According to DFT-r2SCAN, ilmenite-type GeMgO3 (-3% uniaxial strain along [0001]) has a strain energy Es of 7.982 meV/atom and a longitudinal stress in uniaxial tension (+) or compression (−) of -8.783 GPa.

At the M06-SX level, Ge4SSe2Te (P2/m, No. 10) shows a theoretical E_gap of 0.2 eV.

According to TASK, Zr2TiCu (P4/mmm) (+2% biaxial strain in the (100) plane) has a density of states N(E) averaged over approximately EF ± 0.2 eV of 0.679 states/eV per atom and an average Fermi velocity of 2.983 10⁵ m/s.

According to r2SCAN+D3(BJ), zinc-blende MgSe (F-43m) (+1.5% biaxial strain in the (001) plane) has an ε(0) of 7.

According to DFT-HSE06, Nb2Ni (I4/mcm) (+1.6% biaxial strain in the (100) plane) has a theoretical E_gap of 0.0 eV.

According to DFT-PBEsol, CsNaS (P-6m2) (remark: without LO-TO splitting) has a highest Γ-point phonon frequency of 252 cm⁻¹.

According to HSE03+SOC, B3Ta (C2/m, No. 12) has a mean atomic volume of 10 A^3/atom.

At the PET-MAD-S 1.6 (machine-learned potential) level, B4PAsSb2 (Pmm2) (at 4 GPa) shows a mean atomic volume of 15 A^3/atom.

According to DFT-HSE06, ordered AlAs0.5Sb0.5 (Pmn21, No. 31) (at 3 GPa) has a theoretical direct band gap of 1.380 eV.

According to mBEEF, ZrTi2Se6 (P-3m1) (-2.4% uniaxial strain along [1-100]) has a density of states N(E) averaged over approximately EF ± 0.2 eV of 0.145 states/eV per atom.

According to vdW-DF2, GaAl3As2BiSb (Cm) has a theoretical E_gap of 0.0 eV.

According to DFT-r2SCAN, Nb2PdPt (I4/mmm, No. 139) (on the lattice of Nb2PtNi) has a density of states N(E) averaged over approximately EF ± 0.2 eV of 0.616 states/eV per atom, an average Fermi velocity of 5.986 10⁵ m/s, a directionally averaged bare plasma frequency of 6.970 eV, an unscreened plasma energy in the basal plane of 7.083 eV, a c-axis Drude plasma frequency of 6.739 eV and a ρ × λ (directional average) of 7.693 10⁻¹⁶ Ω m².

At the PET-OMat-S (machine-learned potential) level, CuLuSi (P63mc, No. 186) (+1% biaxial strain in the (0001) plane) shows a lowest Γ-point phonon frequency excluding acoustic modes (imaginary reported as negative) of 99.70 cm⁻¹.

According to DFT-PBEsol, Ba2NaO3 (Immm, No. 71) has a mean atomic volume of 18 A^3/atom.

According to HISS, Al3CoCr2 (P4/mmm, No. 123) (remark: not the ground state; doubtful: it relaxed to a cell whose proportions differ from the given one's by over 8%) has a net magnetic moment μ of 1.4 Bohr magnetons per atom.

At the r2SCAN+D3(BJ) level, GeTe2 (P21/c, No. 14) (on the lattice of SiTe2) shows a lowest Γ-point phonon frequency excluding acoustic modes (imaginary reported as negative) of 32.78 cm⁻¹.

According to DFT-r2SCAN, Al3CaIr (I4mm, No. 107) has a room-temperature resistivity of 22 μΩ·cm.

According to PET-OMat-S+D3(BJ) (machine-learned potential), Ga8P3As4Sb (Pm) has a Debye temperature ΘD from the average sound velocity of 334.1 K.

When OZn (F-43m) is measured, a = 4.47 Å (zinc-blende). When OZn (wurtzite, P63mc) is measured, the density is 5.7 g/cm³ (300 K). At the DFT-r2SCAN level, zinc-blende OZn shows a cell length a of 4.564 angstrom, a crystal density of 5.686 g/cc, an average nearest-neighbour interatomic distance of 1.976 angstrom, a shortest O–X distance (X in the first shell) of 1.976 angstrom and a largest O–ligand distance in the first coordination shell of 1.976 angstrom.

At the DFT-PBEsol level, La2MnO4 (I4/mmm, No. 139) (remark: not the ground state) shows a lowest Γ-point phonon frequency excluding acoustic modes (imaginary reported as negative) of 123.7 cm⁻¹.

According to MACE-MPA-0 (machine-learned potential), C5Si3Ti2 (I-4m2, No. 119) has an elastic stiffness constant C44 of 77.94 GPa, a Poisson's ratio (Hill) of 0.323, a longitudinal sound velocity vl (polycrystalline) of 8.758 km/s, a shear sound speed (polycrystalline) of 4.474 km/s and a Debye temperature ΘD from the average sound velocity of 659.7 K.

At the DFT-PBEsol level, PtPd6Ag (Fm-3m) shows a Poisson's ratio (Hill) of 0.366, a longitudinal sound velocity vl (polycrystalline) of 4.635 km/s, a shear sound speed (polycrystalline) of 2.130 km/s and a Debye temperature ΘD from the average sound velocity of 291.1 K.

According to r2SCAN+D4, Be2CdZnSe4 (R3m) has a conduction-band effective mass of 0.18 mₑ.

At the PET-MAD-S 1.6 (machine-learned potential) level, AgCu2Ta (Fm-3m, No. 225) shows a lowest Γ-point phonon frequency excluding acoustic modes (imaginary reported as negative) of 147.9 cm⁻¹.

According to DFT (LDA), ordered Cd0.5Zn0.5Se (Pmc21, No. 26) has a lowest Γ-point phonon frequency excluding acoustic modes (imaginary reported as negative) of 33.95 cm⁻¹.

At the DFT-r2SCAN level, Mn2FeIn (F-43m) (remark: not the ground state; doubtful) shows an elastic stiffness constant C11 of 38.94 GPa, an elastic stiffness constant C12 of 107.4 GPa and an elastic stiffness constant C44 of -0.14 GPa.

According to WC, Al2N3Sc (I-4m2, No. 119) (+2% uniaxial strain along [001]) has a strain energy Es of 2.042 meV/atom and a longitudinal stress in uniaxial tension (+) or compression (−) of 2.887 GPa.

According to DFT-PBEsol, AuGeSb (P3m1) has a bulk elastic modulus of 83 GPa.

At the DFT (LDA) level, ordered Na0.25K0.75Br (Cmmm, No. 65) shows an E_f of -2.0 eV/atom.

According to DFT (LDA), TlBiTe2 (R3m) (remark: without LO-TO splitting) has a highest Γ-point phonon frequency of 118 cm⁻¹.

At the DFT-HSE06 level, Ge2NiRuSr (I-4m2, No. 119) shows an elastic stiffness constant C33 of 88.91 GPa, an elastic stiffness constant C44 of 66.89 GPa, a Poisson's ratio (Hill) of 0.212, a longitudinal sound velocity vl (polycrystalline) of 4.806 km/s, a shear sound speed (polycrystalline) of 2.906 km/s and a Debye temperature ΘD from the average sound velocity of 362.4 K.

According to PET-OMat-S (machine-learned potential), SrCaZnGa (Amm2) (remark: doubtful: it relaxed to a cell whose proportions differ from the given one's by over 8%) has a mean atomic volume of 29 A^3/atom.